Calculated properties

Compound, Symmetry, Case, Theory, Remark, Result
monoclinic Al2Ga4SbPAs4, Cm, -, HSE06, -, mean distance from the Ga site to its 4 nearest neighbours 2.480 Å
tetragonal W-Mn-Zn compound WMn2Zn, P4/mmm, -, r2SCAN-L, doubtful, volume 13.3 Å³ per atom
Ruddlesden–Popper Li2SrNb2O7, I4/mmm, +0.5% biaxial strain in the (001) plane, PBEsol, -, "energy relative to the unstrained cell 0.581 meV/atom; mean in-plane stress, positive in tension 1.681 GPa"
hexagonal Gd3Ag3Si2Ge, P-62m, -, PBEsol, -, lattice constant a 7.009 Å; lattice constant c 4.216 Å; density 8.556 g/cm³; mean distance to the nearest neighbour 2.762 Å
triclinic C6H10Cl4N4Pt, P-1, -, LDA, doubtful: it includes the strain energy of another functional's geometry, formation energy -0.35 eV per atom
tetragonal Zr-Ti-Cu compound Zr2TiCu3, P4/mmm, -, SevenNet-l3i5 (machine-learned potential), -, lowest optical phonon at the zone centre (negative if imaginary) 83.25 cm⁻¹
spinel Ni3Se4, -, +0.5% biaxial strain in the (001) plane, PBEsol+DMFT, -, largest lasting moment of a d shell in the paramagnet 0.124 μB; largest instantaneous moment of a d shell 1.093 μB; mass enhancement of the quasiparticles 1.298
orthorhombic Sr-Pd-Fe-Al compound SrPdFeAl5, Imm2, -, PBEsol, -, density of states within about 0.2 eV of the Fermi level 0.608 states/eV per atom; spin polarisation near the Fermi level -11.61 %; shear modulus (Hill average) 41.48 GPa; Young's modulus (Hill average) 105.1 GPa; largest spin moment on one atom 0.587 μB; Poisson's ratio (Hill average) 0.266
SmIr3B, Pm-3m, -, LDA, -, net magnetic moment 1.02 μB per atom
monoclinic zirconium tantalum tin selenide ZrTa2SnSe8, P2/m, -1% uniaxial strain along [010], rev-vdW-DF2, -, "energy relative to the unstrained cell 0.679 meV/atom; uniaxial stress, positive in tension -0.949 GPa"
In2ZrCl6, P-31m, at 3 GPa, r2SCAN+rVV10, -, lattice constant a 7.265 Å; lattice constant c 5.331 Å; density 3.636 g/cm³; mean distance to the nearest neighbour 2.581 Å
trigonal LaAgSeSO8, P3m1, +2.4% biaxial strain in the (0001) plane, r2SCAN, -, calculated smallest direct gap 3.110 eV